hexagonal GeO<sub>2</sub>, Si<sub>Ge</sub>-Si<sub>Ge</sub>, charge 0, C1 symmetry, local vibrational mode: the 5th highest of 16 by r2SCAN (remark: its lab check passed, but had no case like this; may lie within the host's longitudinal optical band) → harmonic isotope shift for ²⁸Si → ³⁰Si at both Si atoms of the defect -6.6 cm-1
orthorhombic HfO<sub>2</sub> (Pca2<sub>1</sub>, orthorhombic), C<sub>O</sub>-Si<sub>Hf</sub>, charge +4, at a 4-fold site of O, C1 symmetry, local vibrational mode: the highest of 5, mainly a stretch of O-C by r2SCAN (remark: its lab check passed, but had no case like this) → harmonic vibrational frequency shift on substituting ¹³C for the defect's ¹²C -35.9 cm-1, harmonic vibrational frequency shift on substituting ³⁰Si for the defect's ²⁸Si -1.0 cm-1, harmonic isotopic shift on replacing ¹⁶O with ¹⁸O at a site 1.28 Å from the defect's C -21.8 cm-1